Computed values

r2SCAN predicts that V6RhSn (Pm-3) has an Im ε_inter at ħω = 0.5 eV of 118, an Im ε_inter at ħω = 0.75 eV of 57, an Im ε_inter at ħω = 1 eV of 57, an Im ε_inter at ħω = 1.25 eV of 56, an Im ε_inter at ħω = 1.5 eV of 48 and an Im ε_inter at ħω = 2 eV of 33.
r2SCAN gives Ta2Zn3Al (P63/mmc) an Im ε_inter at ħω = 3 eV of 14 and an Im ε_inter at ħω = 5 eV of 11.
r²SCAN+rVV10 gives Ag4SbTe4 (C2/m) an Im ε_inter at ħω = 0.5 eV of 30, an Im ε_inter at ħω = 0.75 eV of 13, an Im ε_inter at ħω = 1 eV of 11, an Im ε_inter at ħω = 1.25 eV of 13, an Im ε_inter at ħω = 1.5 eV of 14 and an Im ε_inter at ħω = 2 eV of 15.
r2SCAN predicts that VCoIrAl (F-43m) has an Im ε_inter at ħω = 0.5 eV of 23, an Im ε_inter at ħω = 0.75 eV of 22, an Im ε_inter at ħω = 1 eV of 32, an Im ε_inter at ħω = 1.25 eV of 25, an Im ε_inter at ħω = 1.5 eV of 10 and an Im ε_inter at ħω = 2 eV of 14.
r2SCAN gives LaRh3Si2 (P6/mmm) an Im ε_inter at ħω = 3 eV of 10 and an Im ε_inter at ħω = 5 eV of 7.3.
r2SCAN predicts that Sr2Au3GaAl4 (P-4m2) has an Im ε_inter at ħω = 3 eV of 7.5 and an Im ε_inter at ħω = 5 eV of 5.6.
r2SCAN predicts that Ti2AuGa2 (P4/mbm) has an Im ε_inter at ħω = 3 eV of 15 and an Im ε_inter at ħω = 5 eV of 11.
r2SCAN gives Y6CO2N2 (C2/m) an Im ε_inter at ħω = 3 eV of 4.1 and an Im ε_inter at ħω = 5 eV of 4.3.
r2SCAN gives Hf3Ru3SiP2 (P-62m) an Im ε_inter at ħω = 3 eV of 19 and an Im ε_inter at ħω = 5 eV of 11.
r2SCAN predicts that Sc2Pd5Cu (Pbam) has an Im ε_inter at ħω = 0.5 eV of 5.0, an Im ε_inter at ħω = 0.75 eV of 6.2, an Im ε_inter at ħω = 1 eV of 2.6, an Im ε_inter at ħω = 1.25 eV of 6.0, an Im ε_inter at ħω = 1.5 eV of 18 and an Im ε_inter at ħω = 2 eV of 32.
r2SCAN predicts that Pt2AgZn (R-3m) has an Im ε_inter at ħω = 0.5 eV of 31, an Im ε_inter at ħω = 0.75 eV of 22, an Im ε_inter at ħω = 1 eV of 16, an Im ε_inter at ħω = 1.25 eV of 12, an Im ε_inter at ħω = 1.5 eV of 12 and an Im ε_inter at ħω = 2 eV of 12.
r2SCAN gives Cu6MgO8 (Fm-3m) an Im ε_inter at ħω = 0.5 eV of 18, an Im ε_inter at ħω = 0.75 eV of 14, an Im ε_inter at ħω = 1 eV of 8.2, an Im ε_inter at ħω = 1.25 eV of 3.2, an Im ε_inter at ħω = 1.5 eV of 4.0 and an Im ε_inter at ħω = 2 eV of 5.9.
r2SCAN predicts that Au2HfAl (Fm-3m) has an Im ε_inter at ħω = 0.5 eV of 13, an Im ε_inter at ħω = 0.75 eV of 13, an Im ε_inter at ħω = 1 eV of 18, an Im ε_inter at ħω = 1.25 eV of 23, an Im ε_inter at ħω = 1.5 eV of 27 and an Im ε_inter at ħω = 2 eV of 22.
r²SCAN+rVV10 gives SrAu2Te2 (P-3m1) an Im ε_inter at ħω = 0.5 eV of 13, an Im ε_inter at ħω = 0.75 eV of 9.7, an Im ε_inter at ħω = 1 eV of 7.0, an Im ε_inter at ħω = 1.25 eV of 5.7, an Im ε_inter at ħω = 1.5 eV of 4.9 and an Im ε_inter at ħω = 2 eV of 6.8.
r²SCAN+rVV10 predicts that WMo3Te2Se2S4 (P3m1) has an Im ε_inter at ħω = 3 eV of 14 and an Im ε_inter at ħω = 5 eV of 13.
r2SCAN gives MoNiRhPt (I-4m2) an Im ε_inter at ħω = 3 eV of 26 and an Im ε_inter at ħω = 5 eV of 7.7.